DFT results

r2SCAN on PBEsol geometries predicts that disorder due to antisite defects in Al3Ti (I4/mmm) (D0₂₂, LRO parameter 0.89 on a scale from 0 (random) to 1 (ordered), ferromagnetic initial moments) (remark: this functional tends to overestimate metals' moments; relaxed without spin) has a mean size of an atom's magnetic moment of 0.01 μB and a largest size of an atom's magnetic moment of 0.58 μB.